DFT results

In₂PAs (P3m1) / PBEsol / ΔH_f -0.20 eV/atom
Pb₆S₅Se (C2/m), biaxially strained by -1.5% in the (100) plane / PBE (remark: doubtful: the gap is so narrow that the bands may be crossed or inverted) / calculated E_gap 0.12 eV
FeCoPt₂B₄ (Pm) / MACE-MPA-0 (machine-learned potential) (remark: doubtful: it relaxed to a cell whose proportions differ from the given one's by over 8%) / cell volume per atom 9.8 A^3/atom
K₃NaTe₂O₆ (P3̄), -3.6% biaxial strain in (0001), no Poisson relaxation / optB86b-vdW / effective mass of electrons 1.16 m₀